DFT results

We ran HSE06 on r2SCAN geometries on an In atom (bonded to 6 O; 3.49 Å from the defect) at an O vacancy (charge +2; the missing O was bonded to 2 In and 2 Zn; nearest metals In at 2.1 Å, In at 2.2 Å, Zn at 2.4 Å, Zn at 2.7 Å and Zn at 3.3 Å) in amorphous ternary oxide containing indium and zinc in a mole ratio of 1 to 1 (remark: such values missed their lab check, which had only other elements; a learned potential made the glass) and found that its ¹¹⁵In quadrupolar coupling constant C_Q is -157 MHz.
We ran DFT (r2SCAN) on an In atom (bonded to 5 O; 3.87 Å from the defect) at interstitial H (charge +1; as a hydroxyl; nearest metals In at 2.6 Å, In at 2.6 Å, Ga at 2.6 Å, Ga at 2.7 Å and In at 3.0 Å) in a-InGaZnO (In:Ga:Zn = 3:2:1) (remark: such values missed their lab check, which had only other elements; a learned potential made the glass) and found that its ¹¹⁵In quadrupolar coupling constant C_Q is 224 MHz and its quadrupolar asymmetry parameter ηQ is 0.81.